Formula, Case, Theory, Remark, Result
decomposition of surface-bound CH3CH(CH3)CH(CH3)CH3 to CH3CH(CH3)C(CH3)CH3* and H* on Ru/Si-terminated CsCl-type RuSi (110), -, harmonic transition-state theory on RPBE//rev-vdW-DF2, "the barrier may be too low, as DFT didn't follow the whole path; the reactant is unbound in this method, so this means little", base-10 logarithm of the forward reaction rate constant in s⁻¹ at 200 °C -6.4; base-10 logarithm of the forward reaction rate constant in s⁻¹ at 300 °C -3.2; base-10 logarithm of the forward reaction rate constant in s⁻¹ at 400 °C -0.9
ScCl3* + AlI2* → AlClI2* + ScCl2* step on the (111) surface of Al3Sc with mixed Al/Sc termination, -, harmonic transition-state theory on RPBE//rev-vdW-DF2, "the barrier may be too low, as DFT didn't follow the whole path", "log10 k_fwd (s⁻¹ per site, unit coverages) at 200 °C 5.1; log10 k_fwd (s⁻¹ per site, unit coverages) at 300 °C 6.4; log10 k_fwd (s⁻¹ per site, unit coverages) at 400 °C 7.3; 300 °C reverse rate constant per site at unit coverages, log10(k/s⁻¹) 12.0"
CH2C(O)CHC(CH)O* dissociation to CH2C(O)CHC(C)O* + H* at the (10-11) surface of ruthenium, -, harmonic transition-state theory on RPBE//rev-vdW-DF2, -, "base-10 logarithm of the forward reaction rate constant in s⁻¹ at 200 °C 12.1; base-10 logarithm of the forward reaction rate constant in s⁻¹ at 300 °C 12.3; base-10 logarithm of the forward reaction rate constant in s⁻¹ at 400 °C 12.5; 300 °C reverse rate constant per site at unit coverages, log10(k/s⁻¹) 8.2"
CH2CNH* dissociation to CHCNH* + H* at the (111) surface of rhodium, -, harmonic transition-state theory on rev-vdW-DF2, this method missed its lab check on barriers, "base-10 logarithm of the forward reaction rate constant in s⁻¹ at 200 °C 7.0; base-10 logarithm of the forward reaction rate constant in s⁻¹ at 300 °C 8.1; base-10 logarithm of the forward reaction rate constant in s⁻¹ at 400 °C 8.9; 300 °C reverse rate constant per site at unit coverages, log10(k/s⁻¹) 7.9; log10 of the probability of reaction per surface impingement from the gas at 300 °C 0.0"
formation of adsorbed cyclopentadiene and H* from cyclo[CH2CH2CHCHCH]* on Mo(111), -, harmonic transition-state theory on optB88-vdW//rev-vdW-DF2, the same calculation in rev-vdW-DF2 missed its lab check on barriers, "base-10 logarithm of the forward reaction rate constant in s⁻¹ at 200 °C 11.5; base-10 logarithm of the forward reaction rate constant in s⁻¹ at 300 °C 11.8; base-10 logarithm of the forward reaction rate constant in s⁻¹ at 400 °C 12.0; 300 °C reverse rate constant per site at unit coverages, log10(k/s⁻¹) 7.9"
reaction Al(CH3)3* → Al(CH3)2* + CH3* on Al/Ni-terminated NiAl(110) precovered with 3.2 CH2CHCH2 per nm², cell cross-section 0.94 nm^2, harmonic transition-state theory on optB88-vdW//rev-vdW-DF2, "the same calculation in rev-vdW-DF2 missed its lab check on clean surfaces' barriers; the saddle has no imaginary mode on a rigid slab; may be too fast, as any rise to the separated fragments isn't counted", "base-10 logarithm of the forward reaction rate constant in s⁻¹ at 200 °C 7.2; base-10 logarithm of the forward reaction rate constant in s⁻¹ at 300 °C 7.9; base-10 logarithm of the forward reaction rate constant in s⁻¹ at 400 °C 8.4; log10 of the reactive sticking probability at 300 °C, assuming no blocking by the layer -5.2"
*SiI2OCH(CH2N(CH3)2)(CH3) dissociation to *dmap + *SiI2 on the Si termination of NiSi2(111), dmap: 1-dimethylamino-2-propoxide, harmonic transition-state theory on r2SCAN+rVV10//rev-vdW-DF2, the same calculation in rev-vdW-DF2 missed its lab check on barriers; the saddle has no imaginary mode on a rigid slab; a reactant or product has no intact minimum, base-10 logarithm of the forward reaction rate constant in s⁻¹ at 200 °C 4.9; base-10 logarithm of the forward reaction rate constant in s⁻¹ at 300 °C 6.2; base-10 logarithm of the forward reaction rate constant in s⁻¹ at 400 °C 7.2
the reaction Ir(MeCp)(cod)* + O* → Ir(cyclo[C(CH2)CHCHCHCH])(cod)* + OH* on Ir(211), "cod: 1,5-cyclooctadiene", harmonic transition-state theory on rev-vdW-DF2, this method missed its lab check on barriers, "log10 k_fwd (s⁻¹ per site, unit coverages) at 200 °C -2.0; log10 k_fwd (s⁻¹ per site, unit coverages) at 300 °C 0.5; log10 k_fwd (s⁻¹ per site, unit coverages) at 400 °C 2.3; 300 °C reverse rate constant per site at unit coverages, log10(k/s⁻¹) -5.5"
reaction SiClN(C(CH3)(NCH3))(CH3)* → Me-amd* + SiCl* on Sc/Si-terminated ScSi(010) (axes c < a < b), "Me-amd: N,N'-dimethylacetamidinate", harmonic transition-state theory on RPBE//rev-vdW-DF2, "the program warned about an electronic state; the barrier may be far too high, as the path may not begin at the reactant's lowest pose; no saddle was found on the path; further bonds break past the saddle", base-10 logarithm of the forward reaction rate constant in s⁻¹ at 200 °C 7.6; base-10 logarithm of the forward reaction rate constant in s⁻¹ at 300 °C 8.7; base-10 logarithm of the forward reaction rate constant in s⁻¹ at 400 °C 9.4
"TiSi(210) surface reaction SiClI* → SiCl* + I* (Si-terminated slab, cell edges b < c < a)", -, harmonic transition-state theory on optB88-vdW//rev-vdW-DF2, the same calculation in rev-vdW-DF2 missed its lab check on barriers, "base-10 logarithm of the forward reaction rate constant in s⁻¹ at 200 °C 11.7; base-10 logarithm of the forward reaction rate constant in s⁻¹ at 300 °C 11.8; base-10 logarithm of the forward reaction rate constant in s⁻¹ at 400 °C 11.9; 300 °C reverse rate constant per site at unit coverages, log10(k/s⁻¹) 12.6"
conversion of SiH4* + Cl* to SiH3* + HCl* on the Si-terminated (011) slab of RhSi in the MnP structure (unit cell with b < a < c), -, harmonic transition-state theory on r2SCAN+rVV10//rev-vdW-DF2, the same calculation in rev-vdW-DF2 missed its lab check on barriers, "log10 k_fwd (s⁻¹ per site, unit coverages) at 200 °C -2.8; log10 k_fwd (s⁻¹ per site, unit coverages) at 300 °C 0.1; log10 k_fwd (s⁻¹ per site, unit coverages) at 400 °C 2.1; 300 °C reverse rate constant per site at unit coverages, log10(k/s⁻¹) 2.4"
MoO(NH)Cl2*-to-MoO(HCl)NCl* conversion on Mo/N-terminated beta-Mo2N(001), -, harmonic transition-state theory on r2SCAN+rVV10//rev-vdW-DF2, the same calculation in rev-vdW-DF2 missed its lab check on barriers, base-10 logarithm of the forward reaction rate constant in s⁻¹ at 200 °C -11.4; base-10 logarithm of the forward reaction rate constant in s⁻¹ at 300 °C -7.0; base-10 logarithm of the forward reaction rate constant in s⁻¹ at 400 °C -4.0
BH3* + F* -> BH2* + HF* on W (110), -, harmonic transition-state theory on RPBE//rev-vdW-DF2, -, "log10 k_fwd (s⁻¹ per site, unit coverages) at 200 °C -3.7; log10 k_fwd (s⁻¹ per site, unit coverages) at 300 °C -0.8; log10 k_fwd (s⁻¹ per site, unit coverages) at 400 °C 1.3; 300 °C reverse rate constant per site at unit coverages, log10(k/s⁻¹) 7.6"
dissociation of adsorbed SiHCl into SiCl* and H* on Si-terminated NbSi2(10-12), -, harmonic transition-state theory on rev-vdW-DF2, this method missed its lab check on barriers, "base-10 logarithm of the forward reaction rate constant in s⁻¹ at 200 °C 12.8; base-10 logarithm of the forward reaction rate constant in s⁻¹ at 300 °C 12.9; base-10 logarithm of the forward reaction rate constant in s⁻¹ at 400 °C 12.9; 300 °C reverse rate constant per site at unit coverages, log10(k/s⁻¹) 9.4"
SiFN(CH3)2* → N(CH3)2* + SiF* on the Si-terminated C49-TiSi2(021) surface (a < c < b), -, harmonic transition-state theory on rev-vdW-DF2, this method missed its lab check on barriers, "base-10 logarithm of the forward reaction rate constant in s⁻¹ at 200 °C 11.1; base-10 logarithm of the forward reaction rate constant in s⁻¹ at 300 °C 11.5; base-10 logarithm of the forward reaction rate constant in s⁻¹ at 400 °C 11.8; 300 °C reverse rate constant per site at unit coverages, log10(k/s⁻¹) 7.8"
dissociation of adsorbed SiH2F into SiHF* and H* on Si-terminated Mo3Si(110), -, harmonic transition-state theory on optB88-vdW//rev-vdW-DF2, the same calculation in rev-vdW-DF2 missed its lab check on barriers, base-10 logarithm of the forward reaction rate constant in s⁻¹ at 200 °C 10.7; base-10 logarithm of the forward reaction rate constant in s⁻¹ at 300 °C 11.2; base-10 logarithm of the forward reaction rate constant in s⁻¹ at 400 °C 11.5
reaction cyclo[C(CH2CH3)CH2CH2CHCH]* → EtCpH* + H* on Ni/Si-terminated NiSi(111), EtCpH: 1-ethylcyclopentadiene, harmonic transition-state theory on RPBE//rev-vdW-DF2, -, "base-10 logarithm of the forward reaction rate constant in s⁻¹ at 200 °C -0.7; base-10 logarithm of the forward reaction rate constant in s⁻¹ at 300 °C 1.7; base-10 logarithm of the forward reaction rate constant in s⁻¹ at 400 °C 3.4; 300 °C reverse rate constant per site at unit coverages, log10(k/s⁻¹) 2.9"
the reaction H2* + I* → HI* + H* on N/Ti-terminated TiN(100), -, harmonic transition-state theory on rev-vdW-DF2, "this method missed its lab check on barriers; no saddle, and the path may rise further", "log10 k_fwd (s⁻¹ per site, unit coverages) at 200 °C -6.4; log10 k_fwd (s⁻¹ per site, unit coverages) at 300 °C -3.1; log10 k_fwd (s⁻¹ per site, unit coverages) at 400 °C -0.9; 300 °C reverse rate constant per site at unit coverages, log10(k/s⁻¹) 13.0"
elementary step SiHCl3* → SiCl3* + H* on Si-terminated MoSi2(10-11) (hexagonal phase), -, harmonic transition-state theory on RPBE//rev-vdW-DF2, "DFT didn't follow the whole path; the reactant is unbound in this method, so this means little", base-10 logarithm of the forward reaction rate constant in s⁻¹ at 200 °C 5.7; base-10 logarithm of the forward reaction rate constant in s⁻¹ at 300 °C 6.8; base-10 logarithm of the forward reaction rate constant in s⁻¹ at 400 °C 7.6
CH2C(C)NH2* dissociation to CHC(C)NH2* + H* at the (0001) surface of cobalt, -, harmonic transition-state theory on optB88-vdW//rev-vdW-DF2, the same calculation in rev-vdW-DF2 missed its lab check on barriers, "base-10 logarithm of the forward reaction rate constant in s⁻¹ at 200 °C 8.7; base-10 logarithm of the forward reaction rate constant in s⁻¹ at 300 °C 9.5; base-10 logarithm of the forward reaction rate constant in s⁻¹ at 400 °C 10.1; 300 °C reverse rate constant per site at unit coverages, log10(k/s⁻¹) 7.9"